Calculated properties

| formula | system | method | remark | result |
|---|---|---|---|---|
| bilayer of CdI<sub>2</sub>-type ZnBr<sub>2</sub> on SnSe<sub>2</sub> with parallel layers in AbC/BcA stacking | stacking written from the bottom layer up, anion sites capitalized, lattice mismatch fully accommodated by strain | rev-vdW-DF2 | not checked against measurements | theoretical band gap 0.62 eV |
| monolayer α-In<sub>2</sub>Se<sub>3</sub>-type Al<sub>2</sub>SSe<sub>2</sub> whose planes run S, Al, Se, Al, Se from the bottom | relaxed from a polar start, tetrahedral metal below and octahedral metal above | HSE06 on r²SCAN+rVV10 geometries | not checked against measurements; another form is lower than the polar one | theoretical band gap 1.98 eV |
| layered hexagonal (held flat) BeO with Zn on 4.17% of the cation sites | stress-free, one quasi-random Be46Zn2O48 cell | HSE06 on r²SCAN+rVV10 geometries | this method missed its lab check | theoretical band gap (counting any defect levels) 7.39 eV |
| perovskite SrZrO3 with 1 Ca for Zr and 1 O vacancy in 8 formula units | lowest arrangement found, stress-free, space group P1 | DD-PBE0 on r²SCAN+rVV10 geometries | not checked against measurements | theoretical band gap 4.75 eV |